First-principles data

When Sr2SnNbO6 (space group P4/mmm) is calculated with MACE-MPA-0 (machine-learned potential) (remark: without LO-TO splitting), the highest-frequency Γ mode without LO–TO splitting is 607 cm-1.

We ran SevenNet-0 (machine-learned potential) on strontium nitride iodide (space group R-3m) (on the lattice of Ba2NI) and found that its wavenumber of the lowest-lying optical phonon at the Brillouin zone centre (negative if imaginary) is 32.36 cm-1.